At the vdW-DF-C09 level, neutral antisite magnesium on the zinc sublattice (14-fold site) in MgCu₃Zn₉ in P1̄ (26-atom simulation cell) shows a density of states within about 0.4 eV of the Fermi level of 0.275 states/eV per atom.
According to HSE06, neutral antisite zirconium on the ruthenium sublattice in ZrRuAu₂ in P4/mmm (32-atom simulation cell) (remark: doubtful) has a density of states within about 0.4 eV of the Fermi level of 0.283 states/eV per atom.